Computed values

crystal & space group & system & functional & remark & result \\
\hline
Ba3OS2 & P-3m1, No. 164 & +2.4% uniaxial strain along [1-100] & DFT (r2SCAN) & without LO-TO splitting & highest zone-center phonon frequency 298 cm⁻¹ \\
NiCuSn4 & P4/mmm & - & HSE12s & - & density of states within about 0.2 eV of the Fermi level 0.341 states/eV per atom; shear modulus (Hill average) 20.66 GPa; Young's modulus (Hill average) 56.93 GPa; elastic constant C11 89.26 GPa; elastic constant C12 70.33 GPa; elastic constant C13 66.22 GPa \\